* CuMn4GaSe8 [F-43m, no. 216], (210) face: r²SCAN E_surf 0.50 J m-2
* NbPd3Te3 [Pmma, no. 51]: r2SCAN+rVV10 magnetization M 0.00 Bohr magnetons per atom